Calculated properties

crystal, symmetry, case, method, electronic DOS in a window of about ±0.4 eV centered on the Fermi energy [states/eV per atom]
anti-CdI2-type dititanium oxide, "P-3m1, #164", "substitutional niobium impurity at the titanium site (NbTi), site fraction 1/18", DFT (LDA), 0.437
CaMgYZn, "F-43m, #216", -, DFT-HSE06, 0.566